crystal  symmetry  case  method  remark  result
delafossite InCuO2  R-3m  uniaxially strained by +1.5% along [11-20], zero transverse strain  r2SCAN  -  wavenumber of the lowest-lying optical phonon at the Brillouin zone centre (negative if imaginary) 127.1 cm⁻¹
WIn6O12  R-3  -  r2SCAN+D3(BJ)-ATM  -  wavenumber of the lowest-lying optical phonon at the Brillouin zone centre (negative if imaginary) 94.28 cm⁻¹; average electronic part of the relative permittivity 4.809; mean long-wavelength refractive index 2.193; optical birefringence (extraordinary minus ordinary) -0.064
PtPdFe2Mn2  P2/m  -  r2SCAN  not the ground state  wavenumber of the lowest-lying optical phonon at the Brillouin zone centre (negative if imaginary) 86.20 cm⁻¹
Cu2Sb-type AlMnGe  P4/nmm  -  SevenNet-0 (machine-learned potential)  -  wavenumber of the lowest-lying optical phonon at the Brillouin zone centre (negative if imaginary) 87.98 cm⁻¹
PbBe3S3Se  P3m1  -  SevenNet-0+D3(BJ) (machine-learned potential)  -  wavenumber of the lowest-lying optical phonon at the Brillouin zone centre (negative if imaginary) 25.76 cm⁻¹
HgZnBe2S4  P-42m  biaxially strained by -1% in the (001) plane  HSE06  -  wavenumber of the lowest-lying optical phonon at the Brillouin zone centre (negative if imaginary) 69.75 cm⁻¹
ZnH4O2Br2  C2/m  -  r2SCAN  -  wavenumber of the lowest-lying optical phonon at the Brillouin zone centre (negative if imaginary) -106.5 cm⁻¹; average electronic part of the relative permittivity 3.037; mean long-wavelength refractive index 1.743
Sr3Bi2S4Te2  R-3m  -  r2SCAN+D3(BJ)  -  wavenumber of the lowest-lying optical phonon at the Brillouin zone centre (negative if imaginary) 21.82 cm⁻¹